Formula  Space group  System  Theory  Electron effective mass [m_e]  experiment
cubic strontium oxide (SrO)  Pm-3m  external pressure of 15 GPa  TASK  0.49  SrO (Fm-3m) at ambient pressure: electron mass 0.77 m_e (polaron, Hall mobility)
rhombohedral AlBiO3  R3m  -  HSE06  0.32  -